Computed values

formula; symmetry; case; functional; remark; result
decomposition of surface-bound H₂ to 2 surface-bound hydrogen atoms on Mo(110) already carrying 6.2 Br per nm²; -; cell cross-section 1.12 nm^2; harmonic transition-state theory on optB88-vdW//rev-vdW-DF2; the same calculation in rev-vdW-DF2 missed its lab check on clean surfaces' barriers; "log10 of the forward rate constant in s⁻¹ (200 °C) 12.6; log10 of the forward rate constant in s⁻¹ (300 °C) 12.6; log10 of the forward rate constant in s⁻¹ (400 °C) 12.7; log10 of the backward rate constant in s⁻¹ (300 °C, per site at unit coverages) 5.7; log10 of the reaction probability per collision from the gas (300 °C, if the layer doesn't block it) -0.2"
InGaZnO₄ (IGZO); P2/m; Zn_{Ga}–Hᵢ pair, Ga and Zn ordered in rows, charge +1, spin 1/2, about C1 symmetry, nucleus: Ga with 5 O at 1.85 to 2.14 Å, 1.94 Å from the atom with the most spin; PBEsol on HSE06 geometries; the isotropic part lacks core polarization; "isotropic ⁶⁹Ga hyperfine coupling a -40.3 MHz; axial ⁶⁹Ga hyperfine coupling b (A∥ = a + 2b) 0.15 MHz"
α-cristobalite SiO₂(101) with 4.9 Q³ silanols/nm²; -; "O atom (in C8H21HfO4; bonded to C and Hf; one of 3 alike) of reacted Hf(OEt)4 (turned into C8H21HfO4 (with H from the slab, on O)), coverage = 0.61/nm2"; r2SCAN+rVV10; other products may be lower; "bond length O-C 1.40 Å; bond length O-Hf 1.92 Å; height above the adsorbate-free surface's top heavy atom 2.5 Å"
monoclinic hafnium oxide; P2₁/c; Auᵢ defect, charge 0, spin 1/2, about C1 symmetry, nucleus: Hf with 7 O at 2.03 to 2.29 Å, 4.39 Å from the atom with the most spin; PBEsol on HSE06 geometries; this charge is never the stable one; net spin on the atom (in its Voronoi cell) 0.015 electrons
splitting of CCHCH(O)CC* into co-products CCCHO* and CHC* on the (101̄5) face of ruthenium; -; -; RPBE//rev-vdW-DF2; -; activation barrier from the adsorbed reactant 0.80 eV
gaseous CrBr2⁺; -; quartet, cation of: chromium dibromide; ωB97X-D3(BJ); -; "Hirshfeld charge on the Cr atom 0.81 e; Hirshfeld charge on each Br atom 0.10 e; Hirshfeld spin population on the Cr atom 3.32; Hirshfeld spin population on each Br atom -0.16"
hydroxylated α-Al2O3(0001), with 15.3 bridging OH per nm²; -; "F atom (bonded to Sn; accepting 2 H bonds from O; one of 2 alike) of intact adsorbed SnF4, coverage 0.73 per nm²"; r2SCAN ΔSCF on r2SCAN+rVV10 geometries; "its lab check passed, but had no case like this; at best metastable, as a reacted form is lower; a bond of the surface opens"; core-level F 1s binding energy (from the vacuum level of the adsorbate-free surface, calibrated to one measured line) 688.42 eV
reaction GaBrI(g) → GaI(g) + Br(g); -; -; r2SCAN-D4//ωB97X-D3(BJ); not checked against measurements; bond dissociation energy at 0 K 1.91 eV
c-silicon; -; Pt_{Si} defect, under the most favourable growth conditions for the dopant, Δμ_Pt = -1.38 eV and Δμ_Si = 0 eV relative to the elemental phases; r2SCAN with HSE06 band edges; "not converged with the cell's size; not checked against measurements"; "formation energy with Fermi level at valence band top (charge 0) 1.77 eV; formation energy with Fermi level in mid gap 1.77 eV"
Pd₉Hf₅P₇; Amm2; geometry optimized at the r²SCAN level, axis convention a < c < b; r2SCAN + Boltzmann transport with a constant mean free path; "this method missed its lab check; the bands' parts of the mean Hall coefficient nearly cancel, so unequal scattering could change even its sign; so anisotropic that a polycrystal's value can lie far from the mean"; "apparent carrier density from the size of the mean Hall coefficient at 295 K 1.52 ×10²² cm⁻³; Hall mobility at 295 K per nm of mean free path 0.755 cm²/(V s)"
Al₇ScN₈; Cm; Clᵢ defect, ordered alloy, chemical potentials referenced to the elemental phases; rev-vdW-DF2 with HSE06 band edges; "a lower state may be missing; not converged with the cell's size; not checked against measurements"; "formation energy with Fermi level in mid gap 5.46 eV; most stable charge with Fermi level in mid gap 0.00 e"
the aqueous cleavage of the Si-H bond of Si(SiH3)3-H (a cluster model of silicon) by water; -; 3 further explicit waters, in pure water, associative path; PBE0-D3(BJ)/SMD//B3LYP-D4; "this method missed its lab check; in ωB97M-V/SMD it lies below a neighboring minimum, so is no barrier from that side"; Gibbs energy of the first transition state relative to the separated reactants (Si-O forms and 2 H transfers, 25 °C) 114.2 kJ/mol